First-principles data

Formula; Case; Method; Remark; Result
amorphous SiO2 with 4.1 OH per nm²; etch step (*O)3Si(OH) + HBr(g) → (*O)3SiBr + H2O(g) (HBr replacing OH), at a site where one Si atom starts bonded to O at 1.59, O at 1.61, O at 1.64, O at 1.65 Å, 1.45 nm² cell; ωB97M-V//r²SCAN+rVV10; "not checked against measurements; one patch of a glass that a learned potential made; one site of one small amorphous model; the surface is metastable, as it has a lower form"; "reactant adsorption energy before reaction (negative means binding) -0.35 eV; reaction energy from the separated reactants to the separated products 0.55 eV; energy of reaction from the isolated reactants to the adsorbed products, without desorption 0.34 eV; ΔE_des of the gaseous product 0.21 eV"
clean Si0.5Ge0.5(001) 2x1; reaction SiH4(g) → SiH3* + H* (dissociative adsorption) at the two atoms of one dimer (bare Si and bare Si), 2.46 nm² cell; HSE06-D3(BJ)//r²SCAN+rVV10; "not checked against measurements; one random arrangement of the alloy"; "reactant adsorption energy (negative if bound) -0.63 eV; reaction energy relative to the separated reactants -2.25 eV"
amorphous HfO2 film surface carrying 6.7 fluorine atoms per nm²; ligand transfer F* + SiCl2(CH3)2 → Cl* + SiFCl(CH3)2, which hands Cl to a top Hf atom (originally bonded to 5 F and 1 O), 1.19 nm² cell; r²SCAN+rVV10; "not checked against measurements; one patch of a glass that a learned potential made; the surface is metastable, as it has a lower form"; "reactant adsorption energy before reaction (negative means binding) -0.98 eV; reaction energy from the separated reactants to the separated products -0.23 eV; energy of reaction from the isolated reactants to the adsorbed products, without desorption -0.82 eV; ΔE_des of the gaseous product 0.60 eV"
Cl-terminated Ge(111) (one Cl per surface Ge atom); etch step (*Ge)3GeCl + MeOH(g) → (*Ge)3Ge(OCH3) + HCl(g) (MeOH replacing Cl), 1.25 nm² cell; HSE06-D3(BJ)//r²SCAN+rVV10 with a CCSD(T) cluster correction; not checked against measurements; "E_ads of the reactant (negative if bound) -0.19 eV; reaction energy from separated reactants to separated products 0.40 eV; ΔE_rxn from isolated reactants to adsorbed products (before desorption) 0.22 eV; desorption energy E_des of the volatile product 0.18 eV"
pristine (001) facet of anatase TiO2; etch step Br2(g) → Br and Br, at the surface (Br2 breaking its Br-Br bond), 1.28 nm² cell; RPBE//r²SCAN+rVV10; not checked against measurements; reactant adsorption energy before reaction (negative means binding) -0.48 eV
otherwise H-terminated Si(001)-(2×1); reaction GeH3CH3(g) → GeH2CH3* + H* (dissociative adsorption) at the two atoms of one dimer (bare Si and bare Si), 2.36 nm² cell; rev-vdW-DF2//r²SCAN+rVV10; not checked against measurements; "reactant adsorption energy (negative if bound) -0.48 eV; reaction energy relative to the separated reactants -2.36 eV"
clean Si(001)-2×1; "reaction SiH4(g) → SiH3* + H* (dissociative adsorption; SiH3 goes to the Sb atom and H to the Si atom) at the two atoms of one dimer (bare Si and bare Sb), 2.36 nm² cell"; r²SCAN+rVV10; not checked against measurements; "reactant adsorption energy (negative if bound) -0.22 eV; ΔE_rxn from the separated reactants to the product, at the most favourable site found -0.77 eV"
hydroxylated MgO(111), 13.1 bridging OH/nm²; reaction OH* + EtSH → SEt* + H2O (surface group's replacement), 0.91 nm² cell; HSE06-D3(BJ)//r²SCAN+rVV10; not checked against measurements; reactant adsorption energy (negative if bound) -0.52 eV